DFT results

MgCd2WO6 in R3, at 5 GPa; r2SCAN meta-GGA; lattice constant a: 5.383 Å; lattice constant c: 13.41 Å; density: 7.833 g/cm³; mean distance to the nearest neighbour: 1.982 Å; shortest distance from W to its first shell of neighbours: 1.915 Å; longest distance from W to its first shell of neighbours: 1.916 Å
AgLi2LaP2 in P-3m1; SCAN0; calculated smallest direct gap: 1.727 eV